First-principles data

compound; symmetry; system; method; result
CrRh5; P4/mmm; +2.4% uniaxial strain along [100]; DFT (LDA); density of states within about 0.2 eV of the Fermi level 1.201 states/eV per atom
KZrTe₂; R3m; -; DFT-r2SCAN; "lattice constant a 4.153 Å; lattice constant c 25.42 Å; density 5.057 g/cm³; mean distance to the nearest neighbour 3.077 Å"